DFT results

compound; symmetry; theory; result
barium tantalum oxide (Ba2Ta2O7); Cmcm, #63; HSE06; computed least direct gap 4.42 eV
ZnIn2GeN4; I-42m, #121; HSE06; "computed least direct gap 1.54 eV; computed band gap with spin-orbit coupling 1.53 eV"